First-principles data

cadmium tin oxide (Cd4SnO5) (I4) by DFT-HSE06 -> calculated energy band gap 1.79 eV
Au2SrSiS4 (I222) by PET-MAD-S 1.6 (machine-learned potential) -> frequency of the lowest Γ-point optical mode (negative values denote imaginary frequencies) 36.14 1/cm
VReFe4 intermetallic (F-43m) by PET-OMat-S (machine-learned potential) -> cell volume per atom 11.8 A^3/atom
InHgPSe (R3m) by DFT-PBEsol -> heat of formation -0.22 eV atom⁻¹